Calculated properties

sapphire (Al2O3), Al-site Cu (Cu_{Al}), neutral defect with 2 unpaired electrons, concentration 1 × 10²⁰ cm⁻³ by r²SCAN + T-matrix and Boltzmann transport (remark: this method missed its lab check; leaves out scattering by the defect's spin or reorientation) → mean phonon-defect scattering rate τ⁻¹ at 2 THz from the mass perturbation VM alone 0.15 ns⁻¹, mean phonon-defect scattering rate τ⁻¹ at 3 THz from the mass perturbation VM alone 0.94 ns⁻¹, mean phonon-defect scattering rate τ⁻¹ at 4 THz from the mass perturbation VM alone 4.4 ns⁻¹, mean phonon-defect scattering rate τ⁻¹ at 6 THz from the mass perturbation VM alone 80 ns⁻¹, mean phonon-defect scattering rate τ⁻¹ at 8 THz from the mass perturbation VM alone 84 ns⁻¹, mean phonon-defect scattering rate τ⁻¹ at 12 THz from the mass perturbation VM alone 37 ns⁻¹
4H-SiC (P6_3mc), C-site In (In_{C}), 4H phase, 1×10²⁰ defects/cm³ on C h sites, +1 charge state, spin moment 2 μB each, excluding scattering by free carriers by r²SCAN + T-matrix and Boltzmann transport (remark: this method missed its lab check on dopants that give free carriers; leaves out scattering by the defect's spin or reorientation) → mean phonon-defect scattering rate τ⁻¹ at 2 THz from the mass perturbation VM alone 1.2 ns⁻¹, mean phonon-defect scattering rate τ⁻¹ at 3 THz from the mass perturbation VM alone 9.6 ns⁻¹, mean phonon-defect scattering rate τ⁻¹ at 4 THz from the mass perturbation VM alone 67 ns⁻¹, mean phonon-defect scattering rate τ⁻¹ at 6 THz from the mass perturbation VM alone 330 ns⁻¹, mean phonon-defect scattering rate τ⁻¹ at 8 THz from the mass perturbation VM alone 81 ns⁻¹, mean phonon-defect scattering rate τ⁻¹ at 12 THz from the mass perturbation VM alone 75 ns⁻¹